Pt2Cu intermetallic, (0001)-oriented film, thickness ≈ 13 Å, Pd substituted for the outermost Pt by HSE06 (remark: doubtful) -> density of states within about 0.2 eV of the Fermi level 0.627 states/eV per atom
calcium palladium zinc germanide (CaPdZn2Ge) (Imm2, No. 44), (100) facet, slab thickness = 6.2 Å by TASK (remark: doubtful: the cell's symmetry or starting geometry may have kept it from a lower structure) -> density of states within about 0.2 eV of the Fermi level 0.403 states/eV per atom
hafnium vanadium nitride (Hf4VN4) (I4/m, No. 87), (110) facet, slab thickness = 19.5 Å by r2SCAN+SOC -> density of states within about 0.2 eV of the Fermi level 0.401 states/eV per atom
IrSnS4 (C2/m), sheet, 1 layer by HSE12 -> density of states within about 0.2 eV of the Fermi level 0.599 states/eV per atom
SrLaNiO4 (I4mm), (100) surface, 9.5 Å film by PBEsol -> density of states within about 0.2 eV of the Fermi level 0.267 states/eV per atom, largest spin moment on one atom 0.980 μB
TaPtS2Se2 (Cm, No. 8), ultrathin sheet, 2-layer stack by r2SCAN -> density of states within about 0.2 eV of the Fermi level 0.591 states/eV per atom
Ti4CuAl3 intermetallic (R3m, No. 160), (11-20) facet, slab thickness = 7.1 Å by r2SCAN -> density of states within about 0.2 eV of the Fermi level 0.872 states/eV per atom
ordered Ta0.2Nb0.8Ru(110) slab (P4/m, No. 83), slab thickness = 10.1 Å by HSE06 -> density of states within about 0.2 eV of the Fermi level 0.415 states/eV per atom
Fe4Pd5 intermetallic (I4/mmm, No. 139), (100) facet, slab thickness = 8.0 Å by optB88-vdW -> density of states within about 0.2 eV of the Fermi level 0.954 states/eV per atom, spin polarisation near the Fermi level -65.05 %, largest spin moment on one atom 2.911 μB
LaYIrGa intermetallic (Amm2, No. 38) by r2SCAN+SOC -> density of states within about 0.2 eV of the Fermi level 0.762 states/eV per atom, mean Fermi velocity 3.215 10⁵ m/s
Au6In2Sn intermetallic (C2/m, No. 12) by HISS -> density of states within about 0.2 eV of the Fermi level 0.242 states/eV per atom
TiV3 intermetallic (Cmcm, No. 63), (110) facet, slab thickness = 9.9 Å by r2SCAN -> density of states within about 0.2 eV of the Fermi level 1.352 states/eV per atom
TiCoNi2Al2 intermetallic, (010)-oriented film, ca. 12 Å thick, in the ordered crystal's own setting by LDA -> density of states within about 0.2 eV of the Fermi level 0.495 states/eV per atom
Nb2W4Mo3 (P-3m1) by HSE06 -> density of states within about 0.2 eV of the Fermi level 0.319 states/eV per atom
iron aluminum silicide (Fe5AlSi4) (P4/mmm, No. 123) by r2SCAN -> density of states within about 0.2 eV of the Fermi level 0.228 states/eV per atom
LaIrSn3 intermetallic (I4mm, No. 107) by rVV10 -> density of states within about 0.2 eV of the Fermi level 0.355 states/eV per atom